Computed values

When Ba3ZnTa2O9 (P-3m1) is measured, the thermal conductivity is 3.9 W/(m K) (complex perovskite, ceramic). At the DFT (r2SCAN) level, Ba3ZnTa2O9 (space group P-3m1) (at 300 K) shows a lattice thermal conductivity (a) of 5.0 W/(m K), a lattice thermal conductivity (b) of 5.0 W/(m K) and a lattice thermal conductivity (c) of 4.2 W/(m K).